Computed values

OH-terminated amorphous Al$_2$O$_3$ (7.2 OH nm⁻²), reaction Mo(cht)(CO)3 → Mo(cht)(CO)2* + CO (Mo(cht)(CO)3 = tricarbonyl(cycloheptatriene)molybdenum) at a full inhibitor layer of ethanol (bound by EtOH + OH* → C2H5O* + H2O; 5.4 per nm²), less one molecule per cell,, 1.11 nm² surface unit cell by rev-vdW-DF2//r2SCAN+rVV10 (remark: not checked against measurements; from a constrained structure, not a true saddle; one patch of a glass that a learned potential made; the slab has a lower form) => E$_{TS}$ relative to the separated reactants 2.63 eV, energy barrier with respect to the adsorbed state 3.47 eV, TS energy on the inhibited surface relative to that on the uninhibited surface, each at its best site 2.20 eV
amorphous SiO2 with 4.1 OH per nm², reaction O-[C4H12NSi]* + TiCl4 → O-TiCl3* + [C4H12NSi]Cl at a full inhibitor layer of bis(dimethylamino)dimethylsilane (bound by SiMe2(NMe2)2 + H* → SiC4H12N* + C2H7N; 2.1 per nm²), 1.45 nm² cell by r2SCAN+rVV10 (remark: not checked against measurements; one patch of a glass that a learned potential made; the slab has a lower form) => E$_{TS}$ relative to the separated reactants 0.98 eV, energy barrier with respect to the adsorbed state 1.67 eV, reaction energy with the products still adsorbed, referenced to the separated reactants 0.16 eV, ΔE$_{rxn}$ (separated reactants → separated products) 0.12 eV
bare W(110), reaction Hf(MeCp)2Me(OMe) → C14H19HfO* + H* (by C-H scission; Hf(MeCp)2Me(OMe) = methoxo(methyl)bis(methylcyclopentadienyl)hafnium) at a full inhibitor layer of (dimethylamino)trimethylsilane (bound by SiMe3(NMe2) → SiC5H14N* + ½ H2; 2.0 per nm²), 1.48 nm² cell by optB88-vdW//r2SCAN+rVV10 (remark: not checked against measurements; the inhibitors move aside, over an unknown barrier; the top may be a constrained point on the way into the layer) => E$_{TS}$ relative to the separated reactants 0.03 eV, TS energy on the inhibited surface relative to that on the uninhibited surface, each at its best site 2.27 eV
Mo(110) (clean surface), reaction SiH2(NEt2)2 → SiH(NEt2)2* + H* (SiH2(NEt2)2 = bis(diethylamino)silane) at a full inhibitor layer of aniline (bound by aniline → C6H6N* + ½ H2; 2.6 per nm²), 1.54 nm² surface unit cell by r2SCAN+rVV10 (remark: not checked against measurements) => E$_{TS}$ relative to the separated reactants 0.99 eV, energy barrier with respect to the adsorbed state 1.77 eV